Computed values

According to LAK on r2SCAN geometries, an O atom (neighbours Ga at 1.86 Å (which has 4 O), Zn at 1.97 Å (4 O), In at 2.10 Å (4 O); 3.23 Å from the defect) at an O vacancy (charge +1; the missing O was bonded to 2 In and 1 Ga; nearest metals In at 2.1 Å, In at 2.2 Å, Ga at 3.0 Å, In at 3.2 Å and Ga at 3.5 Å) in InGaZnO4 (amorphous) (remark: a learned potential made the glass; it may ionize in a larger cell; this form is never the stable one in HSE06) has an atomic s spin population ρs in the PAW sphere of 0.005 electrons and an atomic p spin population (PAW sphere) of 0.051 electrons.